* gas-phase abstraction from ZnCl2 by SiCl3 to form ZnCl and SiCl4: ωB97X-D3(BJ) Hirshfeld charge q(Zn) in the first product 0.33 e, length of the newly formed Si–Cl bond in the second product 2.02 Å, MBO(Si–Cl) for the new bond in the second product 1.25, Hirshfeld charge on Si in the second product 0.34 e